Computed values

formula, case, functional, remark, ⁷¹Ga quadrupole coupling C_Q (eQV_zz/h) [MHz], η_Q
amorphous-phase InGaZnO4, "Ga atom (neighbours O at 1.90, 1.94, 1.98 and 1.98 Å; H at 1.61 Å; nearest metal In at 2.97 Å; 1.61 Å from the defect) at an O vacancy holding one H (charge -1; as H on metal; the missing O was bonded to 2 In, 1 Ga and 1 Zn; nearest metals In at 2.1 Å, Ga at 2.1 Å, Zn at 2.2 Å, In at 2.3 Å and Zn at 3.3 Å)", DFT-r2SCAN, "such values missed their lab check; a learned potential made the glass; it may ionize in a larger cell; metals trap two of the electrons, and in HSE06 such forms are almost never as stable as charge +1", 13.9, 0.69